Computed values

Formula; Symmetry; Method; Result
Y3NiIr2In3; P-62m; r2SCAN meta-GGA; "imaginary part of the interband dielectric function at 0.5 eV 58; imaginary part of the interband dielectric function at 0.75 eV 51; imaginary part of the interband dielectric function at 1 eV 37; imaginary part of the interband dielectric function at 1.25 eV 28; imaginary part of the interband dielectric function at 1.5 eV 22; imaginary part of the interband dielectric function at 2 eV 18"
C6H17AsN2O5; P-1; r²SCAN+rVV10; "electron DOS effective mass 0.87 m₀; effective density of states in the conduction band at room temperature 2e+19 per cm³; energy distance from the lowest conduction band to the next 0.78 eV; m_h* 18 m₀; valence band DOS mass 14 m₀; N_V (300 K) 1.3e+21 per cm³"